Q: What does r²SCAN+rVV10 with HSE06 band edges give for cubic C(100) deposited on KI(100)?
A: The valence offset (film less substrate) is -0.0328 eV and the conduction offset (film less substrate) is 0.561 eV.

Q: What does r²SCAN+rVV10 give for C2/c Nb2O5(001) on P63/mmc BaAgSb(10-12)?
A: The work of separation is 1.19 J/m², the shortest distance across is 2.65 Å and the interface dipole is 1.45 eV.

Q: What does r²SCAN+rVV10 with HSE06 band edges give for Ag2BaSnSe4(001) deposited on CuGaSe2(101)?
A: The valence offset (film less substrate) is 0.553 eV and the conduction offset (film less substrate) is 0.0618 eV.

Task: estimate the r²SCAN+rVV10 result for Ag(111) in contact with TiO2(001) (anatase type) (remark: this method failed a lab check: a work of adhesion's change between two substrates).
Answer: work of separation 0.720 J/m², work of adhesion (at most twice the metal's surface energy) 0.724 J/m² and contact angle 115 degrees

Q: What does r²SCAN+rVV10 with HSE06 band edges give for the 2D heterostructure CdBr2/BiBrTe (remark: this method failed a lab check: barrier for holes)?
A: The hole barrier from the lower sheet into the upper is 1.99 eV.

Q: What does r²SCAN+rVV10 give for a film of Sc3InN(110) on LaTaO4(001), fit 2?
A: The shortest distance across is 2.01 Å and the interface dipole is 0.485 eV.

Q: What does r²SCAN+rVV10 give for a film of Sb(0001) on Sb2S3(100)?
A: The shortest distance across is 3.42 Å and the interface dipole is -0.00374 eV.

Q: What does r²SCAN+rVV10 with HSE06 band edges give for CuPd(110) on B2O3(01−11) (trigonal boria structure)?
A: The electron barrier is 3.57 eV.

Q: What does r²SCAN+rVV10 give for a film of CdAs2O6(10-12) on Rb2O(110), fit 4?
A: The work of separation is 1.88 J/m², the shortest distance across is 1.69 Å and the interface dipole is 3.27 eV.

Task: estimate the r²SCAN+rVV10 with HSE06 band edges result for the 2D heterostructure MoSSe/WS2 (remark: this method failed a lab check: barrier for holes).
Answer: hole barrier from the lower sheet into the upper -0.243 eV

Q: What does r²SCAN+rVV10 give for a film of MoSe2(0001) on cubic GaN(111)A?
A: The shortest distance across is 1.79 Å.

Q: What does r²SCAN with HSE06 band edges give for YSi on GaAs(001) (remark: this method failed a lab check: a barrier's change between two contacts on one III–V crystal; this method failed a lab check: a barrier's change between two nitrides or other such compounds on Si or Ge)?
A: The electron barrier is 0.326 eV and the hole barrier is 0.900 eV.

Task: estimate the DFT-r2SCAN result for YPdAl4Ge2 (R-3m).
Answer: volume 19.4 Å³/atom

Q: What does r²SCAN+rVV10 give for a film of SrWO4(101) on InSe(0001) (P63/mmc)?
A: The work of separation is 0.296 J/m², the shortest distance across is 3.07 Å and the interface dipole is -0.287 eV.

Task: estimate the r²SCAN+rVV10 result for a film of Lu(10-10) on ferroelectric orthorhombic ZrO2(100) (remark: this method failed a lab check: work of separation).
Answer: work of separation 2.27 J/m²

Q: What does r²SCAN+rVV10 give for a film of In(001) on NbO(100)?
A: The work of separation is 2.51 J/m², the shortest distance across is 2.83 Å and the contact potential is 1.09 eV.